Calculated properties

r²SCAN+rVV10 gives the (1 0 0) C12H12BN8Tl surface (No. 2) (Tl-terminated, with H beneath) a tensile surface stress τ averaged over in-plane directions of 0.1 N/m.